| Crystal | Space group | System | Functional | Result |
|---|---|---|---|---|
| ferroelectric SrBi₂Ta₂O₉ | - | Sr_{Bi} center | the study of a defect (r2SCAN, against HSE06's band edges) | energy of formation of the defect with the Fermi energy at the gap centre, in the growth limit that favours it 0.37 eV |
| CuAu-I InAlAs₂ | - | - | r²SCAN | r2SCAN-calculated ε_inf 9.79 |
| BaY₂PdO₅ | P4/mbm, #127 | - | HSEsol | magnetic moment 0.0 μB/atom |
| Cs₂CdSnTe₄ | I4̄2m, #121 | - | r2SCAN+rVV10 | magnetic moment 0.0 μB/atom |
| GeSi₂O₆ | Ibam, #72 | - | r²SCAN | density 2.86 g/cc; E_compound − E_competing phases 43 meV atom⁻¹; cohesive energy E_c 5.94 eV atom⁻¹ |
| Ti₃GeO₈ | P2/m, #10 | - | HSEsol | theoretical E_g^dir 3.25 eV; theoretical SOC-corrected band gap 3.25 eV; density 4.84 g/cc; E_compound − E_competing phases 21 meV atom⁻¹ |
| NaInTe₂ | Ibam, #72 | - | r²SCAN | formation energy per atom -0.7 eV atom⁻¹ |
| HfTi₁₆Sn₇O₄₈ | C2/m, #12 | - | r2SCANh | theoretical E_g 3.4 eV |